{"formula": "Ba3Au", "sg": "#166", "xc": "PET-OMAD-S (machine-learned potential)", "lowest q = 0 optical phonon frequency ν_opt (minus sign if imaginary) [cm^-1]": 22.53}
{"formula": "SrGd2Al2O7", "sg": "#139", "xc": "MVS", "highest spin moment of any atom [μB]": 6.754}
{"formula": "CaFeCoC2", "sg": "#119", "xc": "AM05", "remark": "doubtful: it includes the strain energy of another functional's geometry", "E_form [eV atom⁻¹]": -0.16}
{"formula": "K2RuBr6(110)", "sg": "#12", "case": "11.7 Å thick film", "xc": "HSE06", "conduction band minimum below the vacuum level [eV]": 5.18}
{"formula": "Hf2ZrAgN", "sg": "#123", "case": "neutral Ag vacancy defect (VAg), 30-atom supercell, referenced to the pure elements", "xc": "MACE-MPA-0 (machine-learned potential)", "energy of formation [eV]": 2.38}
{"formula": "ZrS", "sg": "#129", "case": "W at the Zr position (WZr), 5% W substitution", "xc": "HSE06", "density of states within about 0.4 eV of the Fermi energy [states/eV per atom]": 0.408}
{"formula": "Pb2OClI", "sg": "#12", "case": "S at the O position (SO), substitution level 1/6", "xc": "LDA", "computed largest gap near EF [eV]": 1.532, "computed ε(lowest unoccupied) − ε(highest occupied) [eV]": 1.532}
{"formula": "Y2Sc6SbAs7", "sg": "#44", "xc": "PBEsol", "volume per atom [Å³/atom]": 21.4}
{"formula": "SrRuZnP", "sg": "#129", "xc": "r2SCAN", "lattice parameter a [Å]": 3.969, "c lattice constant [Å]": 11.21, "mass density [g/cc]": 5.359, "mean NN distance [Å]": 2.664, "minimum interatomic distance [Å]": 2.317}
{"formula": "Cu2MoSe4", "sg": "#121", "case": "free-standing 2D crystal, 1-layer", "xc": "optPBE-vdW", "electron effective mass [mₑ]": 1.12}
{"formula": "hexagonal TiB2", "case": "S at the B position (SB), substitution level 1/16", "xc": "rev-vdW-DF2", "remark": "doubtful: it includes the strain energy of another functional's geometry", "substitution energy E_sub [eV]": 4.13}
{"formula": "Mg4PtPdGe2", "sg": "P-6m2", "case": "(11-20) surface, 4.4 Å film", "xc": "r²SCAN+SOC", "density of states within about 0.2 eV of the Fermi energy [states/eV per atom]": 0.371}
{"formula": "Hf3TiP4(11-20)", "sg": "#156", "case": "7.2 Å thick film", "xc": "PBEsol", "computed bandgap energy [eV]": 0.00}
{"formula": "orthorhombic KCNS(010)", "case": "13.1 Å thick film", "xc": "HSE06@PBE", "computed direct gap Eg,dir [eV]": 5.375}
{"formula": "Ta2NbP3(10-10)", "sg": "#155", "case": "8.2 Å thick film", "xc": "r²SCAN+SOC", "remark": "doubtful: the average over energy may be far from the value at the Fermi level itself, and can even change the other way", "density of states within about 0.2 eV of the Fermi energy [states/eV per atom]": 0.439}
{"formula": "Ga4NP2As", "sg": "#156", "xc": "r2SCAN", "lattice parameter a [Å]": 3.735, "c lattice constant [Å]": 12.28}
{"formula": "In4Sn4BiSb3", "sg": "#215", "xc": "rMS-RPBEl", "volume per atom [Å³/atom]": 32.3}
{"formula": "TlCoBiCl6", "sg": "#149", "case": "O at the Cl position (OCl), substitution level 1/18", "xc": "PBEsol", "M_tot per cell [μB]": 10, "highest spin moment of any atom [μB]": 2.532}
{"formula": "Mg2PbGe3Sn2Se8", "sg": "#12", "xc": "PET-OMat-S (machine-learned potential)", "Hill shear modulus [GPa]": 28.41, "VRH Young's modulus [GPa]": 72.28, "highest zone-center phonon frequency of the computed cell [cm^-1]": 204.1, "Voigt-Reuss-Hill Poisson ratio ν_VRH": 0.272, "longitudinal acoustic velocity (polycrystalline average) [km/s]": 4.005, "transverse sound velocity vt of the polycrystalline aggregate [km/s]": 2.241}
{"formula": "MnAu8Cu2(001)", "sg": "#12", "case": "12.1 Å thick film", "xc": "PBEsol", "magnetic moment per atom [Bohr magnetons per atom]": 0.38}
{"formula": "Cd2TaNbO7", "sg": "#8", "xc": "WC", "remark": "doubtful", "hole eff. mass (directional harmonic avg.) [mₑ]": 1.681}
{"formula": "Sc8Ag4Zn3Cd", "sg": "#42", "xc": "r2SCAN", "mass density [g/cc]": 5.795, "mean NN distance [Å]": 2.919, "lattice parameter a [Å]": 6.821, "b-axis length [Å]": 9.620, "c lattice constant [Å]": 19.21, "avg. distance from Zn to its 14 NNs [Å]": 3.132}
{"formula": "B2 PdCu", "sg": "Pm-3m", "case": "Ti substituting for Cu, 1 in 16", "xc": "PBEsol", "density of states within about 0.4 eV of the Fermi energy [states/eV per atom]": 0.571}
{"formula": "TaMn5Al4", "sg": "P4/mmm", "case": "(110) surface, 8.4 Å film", "xc": "MACE-MPA-0 (machine-learned potential)", "specific surface energy [J/m²]": 1.81}